Computed values

Task: estimate the HSE06 on r2SCAN geometries result for an O atom (bonded to 1 Ga and 2 Zn at 1.82 to 1.91 Å) in amorphous Ga-Zn-O with Ga:Zn = 5:1 (defect-free, quenched sample 5) (remark: such values missed their lab check; a learned potential made the glass).
Answer: quadrupole coupling C_Q of ¹⁷O 5.20 MHz

Task: estimate the rev-vdW-DF2 result for the elementary step Al(CH3)3* → Al(CH3)2* + CH3* on Rh(111) at an F precoverage of 9.9 nm⁻² (1.01 nm² cell) (remark: this method missed its lab check on clean surfaces' barriers; only an estimate, as no saddle converged; a reactant or product has no intact minimum).
Answer: energy of the transition state relative to the gas-phase reactant -4.11 eV and energy of the transition state less that on the clean surface, both relative to the gas -1.89 eV

Task: estimate the r2SCAN+rVV10 result for the band of the Hf-N stretch of NH2 bonded to Hf (one mode per cell) at the reacting site after the step N-Hf(NH2)(NMe2)2* + NH3 → N-Hf(NH2)2(NMe2)* + HNMe2 (earlier: Hf(NMe2)4 binds at N-H and loses NMe2 as HNMe2, then NH3 replaces the grafted group's NMe2 with NH2, releasing HNMe2) on NH2/NH-terminated β-Si3N4(0001) (6.0 NH2 nm⁻², 6.0 NH nm⁻²) (1.5 nm² cell) (remark: the product may have lower forms).
Answer: mean length of the stretching bonds 2.106 Å and Cartesian force constant between the bond's two atoms (along the bond) 12.9 eV/Å²

Q: What does r2SCAN on HSE06 geometries give for the gallium-titanium pair (Ga_Mg–Ti_Mg) in B1 MgO (charge 0, spin 1/2, about C2v symmetry, nucleus: Ti with 6 O at 2.05 to 2.34 Å, part of the defect and with the most spin) (remark: transition-metal guests' couplings missed their lab check; this charge is never the stable one; much of the isotropic part may be the PAW potential's error; the orbital term is left out, and may be large; in a test radical the isotropic part was over 25% off the all-electron value)?
A: The isotropic ⁴⁷Ti hyperfine coupling a is 9.16 MHz.

Task: estimate the rev-vdW-DF2 result for an ordered monolayer of the amine C10H6F17N (R-NH2 → RNH2*, R = 1H,1H,2H,2H-perfluorodecyl) on bare GaN(10-10) (2.43 molecules per nm², 2 per cell) (remark: protons moved, so the layer isn't quite the equation's product).
Answer: number of gauche bonds in the tails 0 per cell, mean number of bonds to the surface 1 per molecule and mean bond length from the molecule's N to the surface's Ga 1.88 Å

Task: estimate the HSE06 on r2SCAN geometries result for F-43m BP with [Se_P] = 2.7×10²¹ cm⁻³ (6.25% of P sites) (periodic array of neutral dopants, at the undoped r2SCAN lattice, no spin-orbit coupling) (remark: this method missed its lab check).
Answer: Fermi level above the valence band edge 2.357 eV, optical effective mass of the electrons 0.434 m_e and unscreened plasma energy 2.92 eV

Task: estimate the r2SCAN on r2SCAN+rVV10 geometries result for a C atom (in C5HF6O2; bonded to O and 2 C; one of 2 alike) of reacted hexafluoroacetylacetone (enol) (split into C5HF6O2 (on Zn) and H (on O)) on ZnO(10-10) (wurtzite, clean surface) (coverage 0.75 per nm²) (remark: other products may be lower).
Answer: Bader charge of C (ground state) 0.76 e

Task: estimate the HSE06 result for a silver substitutional on aluminum (Ag_Al) in corundum (Al2O3) (net spin 1 μB at charge +1 and 2 μB at charge 0) (remark: such barriers missed their lab check, and real ones can be far lower).
Answer: Marcus capture barrier (hole capture at charge 0) 0.02 eV

Task: estimate the ωB97M-V/SMD//B3LYP-D4 with no outer waters and a literature proton hydration energy result for the aqueous equilibrium [Y(C2HO4)(H2O)6]²⁺ + H2O ⇌ [Y(C2O4)(H2O)7]⁺ + H⁺ (ligand, in any protonation state: oxalate) (remark: this method missed its lab check; the method's mean absolute error on like measurements is 4.1 log units).
Answer: pKa at 25 °C -0.1 and standard Gibbs energy of reaction at 25 °C -0.6 kJ/mol

Task: estimate the RPBE result for a Si dangling bond (backed by three C) near the interface of SiO2 on the polar faces of 4H-SiC (0.8 Å into the 4H-SiC from interface 1, the Si face, (0001), of 4H-SiC against SiO2, total charge 0, reaction: Si-F + H2O → Si-OH + HF) (remark: one path at one site in one model; not checked against measurements).
Answer: energy of the initial state relative to the neutral passivated site alone and H2O in the gas 0.36 eV, energy of the transition state relative to the neutral passivated site alone and H2O in the gas 2.91 eV and energy of the final state relative to the neutral passivated site alone and H2O in the gas 0.71 eV

Task: estimate the optB88-vdW//rev-vdW-DF2 result for CHCHC adsorbed on η2-CuAl(001) terminated by Al and Cu (axes b < c < a) (remark: the same calculation in rev-vdW-DF2 missed its lab check).
Answer: formation energy (against CH4(g) and H2(g)) 4.32 eV

Q: What does r2SCAN+rVV10 give for an antiparallel-stacked GeI2 bilayer (interlayer sliding, AbC AcB → AbC BaC) (sites lettered from the bottom, anions in capitals) (remark: not checked against measurements)?
A: The energy of a shear domain wall (Frenkel-Kontorova model) is 0.427 eV/nm, the energy of a tensile domain wall (Frenkel-Kontorova model) is 0.691 eV/nm and the width of a tensile domain wall (Frenkel-Kontorova model) is 5.16 nm.